Al impurity in a Σ5(001) twist boundary of FCC Rh, GB solute coverage = 1.38 atoms nm⁻² by DFT (r2SCAN) (remark: this method missed its lab check) => minimum segregation energy over all sites, relative to the most stable bulk Rh site (negative if bound) -0.13 eV